DFT results

formula, case, method, calculated max. energy gap near E_F [eV], calculated E_LUMO − E_HOMO [eV], measured
B8 MgTe, "point defect In_{Mg}, 1 in 24", HSE06, 0.753, 0.000, undoped MgTe (phase not stated): band gap = 3.5 eV (approximate value)